Computed values

Task: estimate the DFT-r2SCAN result for Lu on Hf's site next to Ta on Hf's site in monoclinic HfO2 (space group P21/c) (charge 0, atom: Lu with 7 O at 2.14 to 2.31 Å, part of the defect).
Answer: net Bader charge on Lu in the ground state 2.21 e